transition-state theory on rev-vdW-DF2//r²SCAN+rVV10 gives the reaction O-H* + RuO4 → O-RuO3(OH)* at a full inhibitor layer of 2,2,6,6-tetramethyl-3,5-heptanedione (enol) (bound by Hthd + OH* → C11H19O2* + H2O; 1.4 per nm²), less one molecule per cell, on amorphous SiO₂ surface with an OH density of 4.1 nm⁻² (A = 1.45 nm², P = 10 Pa) (remark: not checked against measurements; one patch of a glass that a learned potential made; the slab has a lower form; with estimated vibrations) a log10 of the rate constant from the adsorbed state in s⁻¹ at 250 °C of 1.9.